According to SOGGA, BaIrO3 in C2/c has a density of states within about 0.4 eV of the Fermi level of 0.596 states/eV per atom. According to DFT-PBEsol, In(Ge) in SrMg₂Zn₂Ge₂ in R-3m (substitution level 1/8) has a density of states within about 0.4 eV of the Fermi level of 0.259 states/eV per atom. According to DFT-HSE06, neutral Cᵢ in Au₃In in Pm-3m (32-atom simulation cell) has a density of states within about 0.4 eV of the Fermi level of 0.277 states/eV per atom. According to DFT-PBEsol, Nb(Ti) in A15 Ti₃Pd (substitution level 1/24) has a density of states within about 0.4 eV of the Fermi level of 1.264 states/eV per atom. According to WC, S(N) (next to 1 Ta and 5 Zr) in Zr₅TaN₆ in Pm (substitution level 1/12) has a density of states within about 0.4 eV of the Fermi level of 0.351 states/eV per atom. According to HSE03, a neutral Nb-on-Hf antisite (next to 2 C and 4 N) in Hf2Nb2CN3 in P4/mmm (32-atom cell) has a density of states within about 0.4 eV of the Fermi level of 0.343 states/eV per atom. At the DFT-PBEsol level, neutral Vac(Ga) in V₆Ga₂C in I4/mmm (36-atom simulation cell) (remark: doubtful: the average over energy may be far from the value at the Fermi level itself, and can even change the other way) shows a density of states within about 0.4 eV of the Fermi level of 0.802 states/eV per atom. At the rVV10 level, S(Se) in La₃BiSe₂ in P-3m1 (substitution level 1/8) shows a density of states within about 0.4 eV of the Fermi level of 0.537 states/eV per atom.